Calculated properties

Calculations on LaRu2Al2 intermetallic (I4/mmm, #139) with DFT-r2SCAN yield an energy of formation of -0.50 eV/atom.
With DFT-r2SCAN, we obtain for the rubidium aluminum molybdenum oxide RbAlMo2O8 (P-3, #147) an energy of formation of -2.44 eV/atom.
With DFT-PBE, we obtain for the cesium telluride CsTe (Pnma, #62) an energy of formation of -0.85 eV/atom.
Calculations on the bismuth rhodium bromide BiRhBr (P2_1/c, #14) with r2SCAN+rVV10 yield an energy of formation of -0.19 eV/atom.
With DFT-r2SCAN, we obtain for ThPdSn intermetallic (Pnma, #62) an energy of formation of -0.86 eV/atom.
With DFT-r2SCAN, we obtain for D03 YMg3 an energy of formation of -0.10 eV/atom.
Calculations on LiCa2AlSn2 intermetallic (Pmc2_1, #26) with DFT-PBE yield an energy of formation of -0.54 eV/atom.
Calculations on the rubidium lutetium fluoride RbLuF4 (P2_1/m, #11) with DFT-r2SCAN yield an energy of formation of -3.90 eV/atom.
With r2SCAN+U, we obtain for the copper chromium fluoride CuCrF8 (P-1, #2) an energy of formation of -2.04 eV/atom.
Calculations on the potassium praseodymium oxide KPrO2 (R-3m, #166) with DFT-r2SCAN yield an energy of formation of -2.81 eV/atom.
Calculations on PbSiO3 (P2_1/c, #14) with DFT-PBE yield an energy of formation of -2.14 eV/atom. Experimentally, PbSiO3 (alamosite, P2/c) has a formation enthalpy of -1144.9 kJ/mol (298.15 K).
With DFT-r2SCAN, we obtain for the calcium magnesium copper arsenide CaMgCu2As2 (P-3m1, #164) an energy of formation of -0.68 eV/atom.
With DFT-r2SCAN, we obtain for the radium lanthanum bismuth oxide Ra2LaBiO6 (Fm-3m, #225) an energy of formation of -2.54 eV/atom.
With optB86b-vdW, we obtain for BaIrSi (P4/nmm) an energy of formation of -0.73 eV/atom.
With HSEsol, we obtain for Ge3SeS5 (Cc, #9) an energy of formation of -0.38 eV/atom.
With DFT-r2SCAN, we obtain for WOs4 intermetallic (Cmcm, #63) an energy of formation of 0.00 eV/atom.